Simulation summary

YHf5N6 in C2/m, monoclinic, neutral N vacancy (VN) (site 1 of 2), 36-atom cell, from the pure elements / HSE06 (remark: doubtful: it includes the strain energy of another functional's geometry) / defect formation energy 3.34 eV
In2AlPSb2 in Pm, monoclinic / PBEsol / volume 29.2 Å^3/atom
Hf3Ti4N7 in R-3m, rhombohedral, Pb atom occupying a Hf lattice site (PbHf) (site 2 of 2), 16.7% Pb / r2SCAN (remark: doubtful: the cells may differ in a second way, such as a distortion that only some of them made, so their differences needn't come from the stated change) / average bond length at the dopant site (6 nearest neighbors) 2.914 Å
YFeGe2 in R-3m, rhombohedral / N12 (remark: not the ground state) / density of states N(E) averaged over approximately EF ± 0.4 eV 0.833 states/eV per atom / degree of spin polarisation around EF -31.24 % / largest local magnetic moment (spin contribution) 1.198 μB
NbPdZn2(110) slab in P4/mmm, tetragonal, 6.1 Å film / r2SCAN / work function Φ 4.48 eV
La4GeBiTe2 in P2/m, monoclinic / LDA / density of states N(E) averaged over approximately EF ± 0.4 eV 0.327 states/eV per atom
Co2PtNi8(001) slab in C2/m, monoclinic, 5.4 Å film / r2SCAN / mean nearest-neighbor separation 2.398 Å / film thickness (nucleus to nucleus) 4.794 Å / shortest interatomic contact 2.359 Å
BaMgAu(10-10) slab in P-62m, hexagonal, 7.0 Å film / PBEsol / density of states N(E) averaged over approximately EF ± 0.2 eV 0.688 states/eV per atom
TiNb in P4/mmm / HSE06 / density of states N(E) averaged over approximately EF ± 0.2 eV 1.078 states/eV per atom / average Fermi velocity 5.099 10⁵ m/s
Cs2CuAgCrTe4 in Cm / AM05 (remark: doubtful: it includes the strain energy of another functional's geometry) / ΔEf -0.39 eV/atom
Fr2PdSe2 in Immm, orthorhombic, Cl atom occupying a Se lattice site (ClSe), 1 in 14 / r2SCAN+D3(BJ)-ATM (remark: doubtful: it includes the strain energy of another functional's geometry) / substitutional energy -0.36 eV
VGeO4 in I41md, (110) surface, 6.6 Å film / LDA+U / largest local magnetic moment (spin contribution) 1.060 μB
Ba2InTe4 in P21/m, monoclinic / HSE06 / calculated band gap 0.00 eV
ScAu2Al in Fm-3m, cubic, neutral Al-on-Sc antisite (AlSc), 32-atom cell / r2SCAN+D3(BJ) / density of states N(E) averaged over approximately EF ± 0.4 eV 0.388 states/eV per atom
Zn4STe3 in Cm, monoclinic / HSE06 / calculated band gap 1.45 eV
BaGa2Ge2(100) slab in Cmcm, orthorhombic, 8.8 Å film / r2SCAN / mean nearest-neighbor separation 2.658 Å / film thickness (nucleus to nucleus) 6.750 Å / shortest interatomic contact 2.417 Å
HgZnSe2 in P1, triclinic, neutral Zn vacancy (VZn) (site 1 of 2), 32-atom cell, from the pure elements / r2SCAN / defect formation energy 3.22 eV
SrCuO6I in P312, (11-20) surface, 10.3 Å film / r2SCAN / electron affinity (EA) 5.75 eV
Ruddlesden–Popper NaNdTiO4 in P4/nmm, tetragonal / AK13 / largest local magnetic moment (spin contribution) 2.780 μB
Cs2NaScH6, thin (110)-oriented layer, about 9 Å thick, with Br for the outermost H / HSE06 / E_vac − E_VBM 5.40 eV
TaNb2 in Cmmm, orthorhombic / HSE06 / calculated band gap 0.00 eV
Sc2Pd2Sn in P4/mbm, (100) surface, 11.2 Å film / r2SCAN / density of states N(E) averaged over approximately EF ± 0.2 eV 0.498 states/eV per atom
Ag2O3 in Fdd2, orthorhombic, Sc atom occupying an Ag lattice site (ScAg), 1 in 12 / r2SCAN+rVV10+SOC (remark: doubtful: it includes the strain energy of another functional's geometry) / substitutional energy -8.82 eV
Ti6NiBi2 in P31m, trigonal, neutral interstitial O (O_i), 27-atom cell, from the pure elements / LDA (remark: doubtful: it includes the strain energy of another functional's geometry) / defect formation energy -4.91 eV